Simulation summary

formula, symmetry, system, method, remark, result
YCuS2, Pnma, -, DFT-PBEsol, -, formation energy from the elements -1.45 eV per atom
ordered Ge₀.₁₂₅Si₀.₈₇₅, "R3m, no. 160", "neutral Si vacancy (VSi) (site 7 of 14), 48-atom simulation cell, Ge-rich chemical potentials", hybrid DFT (HSE06), doubtful: it includes the strain energy of another functional's geometry, E_f 3.52 eV
InAl₃P₂As₂(010) surface, "Cm, no. 8", slab thickness = 10.0 Å, r²SCAN+D3(BJ), -, ionization potential 5.66 eV
InAl5Sb5As, Pm, -, PET-MAD-S 1.6 (machine-learned potential), -, G_VRH 26.30 GPa; Young's modulus (Voigt–Reuss–Hill average) 67.44 GPa; largest normal-mode wavenumber at the simulation cell's Brillouin-zone center 340.9 cm⁻¹; mixing energy relative to InAl₅Sb₆ and InAl₅As₆ in the Pm structure 12.09 meV per atom; Hill-averaged Poisson ratio 0.282; empirically predicted hardness HV 3.971 GPa
KBaBi, -, "(112̄0) surface slab, ca. 12 Å thick", hybrid DFT (HSE06), -, calculated bandgap energy 0.23 eV
V₂MoSi, "P4₂/mmc, no. 131", "Hf-for-vanadium substitution (Hf_{V}), 1 out of 16", SOGGA, "doubtful: the average over energy may be far from the value at the Fermi level itself, and can even change the other way", DOS within ~0.4 eV of EF 0.843 states/eV per atom
Os₃O₆BrCl₅, "Fmm2, no. 42", -, r²SCAN+D3(BJ), "doubtful: the average over energy may be far from the value at the Fermi level itself, and can even change the other way", DOS within ~0.4 eV of EF 0.645 states/eV per atom
Zr₃Ga₇, "C2/m, no. 12", -, PET-OMat-S (machine-learned potential), -, formation energy from the elements -0.51 eV per atom
YMnSi, "Pnma, no. 62", "neutral Y vacancy (VY), 24-atom supercell, referenced to the pure elements", DFT-PBEsol, -, E_f 3.73 eV
1T-VS₂, -, "Sb-for-vanadium substitution (Sb_{V}), 1 out of 9", HSE06+D3(BJ), -, DOS within ~0.4 eV of EF 0.108 states/eV per atom; electron spin polarization in an energy window around EF 84.47 %; net spin magnetization integrated over the cell 9 μ_B; largest local spin magnetic moment μ_spin 1.416 μ_B
CaLaAgTe₃, "P2₁/m, no. 11", -, hybrid DFT (HSE06), -, CBM effective mass 0.36 m_e
Mg₁₅Mn, "P6̄m2, no. 187", "Cd-for-Mg substitution (CdMg) (site 2 of 5), 1 out of 30", DFT (r2SCAN), -, DOS within ~0.4 eV of EF 0.393 states/eV per atom; electron spin polarization in an energy window around EF -12.02 %; net spin magnetization integrated over the cell 8.303 μ_B; largest local spin magnetic moment μ_spin 4.400 μ_B
MnPdO₄, "C2/m, no. 12", "two-dimensional (2D) nanosheet, 2 ML", DFT (r2SCAN), not the ground state, CBM depth below vacuum 6.58 eV
Ti₆Sn₂O(111) surface, "Fm3̄m, no. 225", slab thickness = 19.1 Å, hybrid DFT (HSE06), doubtful: it includes the strain energy of another functional's geometry, E_surf 1.64 J m-2
SrIrBN, "P4/nmm, no. 129", "P-for-N substitution (PN), 1 out of 8", hybrid DFT (HSE06), -, substitution energy E_sub 1.56 eV
BiAs₃S₆, "P2₁/m, no. 11", "two-dimensional (2D) nanosheet, 1 layer thick", DFT (LDA), -, calculated bandgap energy 0.67 eV